Sn2Si5Ge7 (P1, triclinic), neutral Si on the Sn site (site 1 of 2), 28-atom supercell, referenced to the pure elements by r2SCAN+rVV10 -> formation energy E_f -0.11 eV
Ca4Au5In (P4/mmm, tetragonal), neutral Au on the Ca site (14-fold site), 40-atom supercell, referenced to the pure elements by PBEsol -> formation energy E_f 1.49 eV
Ni4Cu3 (I4/mmm, tetragonal), neutral Cu vacancy (next to 8 Cu and 4 Ni), 35-atom host supercell, Cu-rich regime by PBEsol -> formation energy E_f 1.44 eV
Y2RuPt3Ga4 (P-4m2, tetragonal), neutral Pt on the Ga site (site 1 of 3), 30-atom supercell, referenced to the pure elements by r2SCAN (remark: doubtful: it includes the strain energy of another functional's geometry) -> formation energy E_f 0.66 eV